## rock-salt ZrN (Fm-3m), Pb substituting for Zr, 1 in 16
DFT-PBEsol results
lattice parameter along the a axis: 4.591 Å
⟨d⟩ from the doped site to its 6 NNs: 2.412 Å
ΔV_atom/V_atom: 2.603 %

## LiCuPb (P6_3/mmc)
DFT-PBE results
lattice parameter along the a axis: 4.661 Å
c: 5.997 Å
density: 8.174 g cm⁻³
average distance from each atom to its closest neighbor: 2.793 Å
shortest interatomic distance: 2.691 Å